Calculated properties

rutile TiO2 in P42/mnm, Tc on Ti's site, charge +1, spin 1, about C2 symmetry, nucleus: Ti with 6 O at 1.93 to 1.99 Å, 3.58 Å from the atom with the most spin, mean of 2 alike; PBEsol on HSE06 geometries (remark: not checked against measurements); ⁴⁷Ti QCC -14.9 MHz
tetragonal strontium titanate in I4/mcm, substitutional Na impurity at the Sr site paired with a substitutional Na impurity at the Sr site, charge -1, spin 1/2, about C1 symmetry, nucleus: Ti with 6 O at 1.84 to 2.09 Å, 2.07 Å from the atom with the most spin, mean of 2 alike; r2SCAN on HSE06 geometries (remark: this charge is never the stable one; some of the distortion may be the host's own); ⁴⁷Ti QCC -9.20 MHz; net spin within the atom's Voronoi cell -0.025 electrons